Computed values

r²SCAN+rVV10 predicts that tetragonal (P42/nmc) ZrO2 with Tm on 18.8% of the cation sites and compensating vacancies on 4.69% of the O sites (stress-free, one quasi-random Zr26Tm6O61 cell) (remark: nearer to cubic than to tetragonal) has an effective coordination number of Tm of 7.7, a mean bond length of Tm of 2.306 Å, an effective coordination number of Zr of 6.8, a mean bond length of Zr of 2.156 Å, an effective coordination number of O of 3.6 and a mean bond length of O of 2.179 Å.